Simulation summary

C interstitial near the SiO₂/4H-SiC(1-100) interface, 5.1 Å from interface 2 in the amorphous SiO₂ layer, with 1 O and 1 Si nearest neighbors at charge +2 versus 1 O and 2 Si at charge -2 by TASK (remark: one site in one model; a metastable level in HSE06; includes a wider rearrangement of the stack; the defect moves or rebonds away from this site; not converged with the cell's size; the same calculation in HSE06 missed its lab check) → +2/+1 CTL referenced to the 4H-SiC VBM 1.12 eV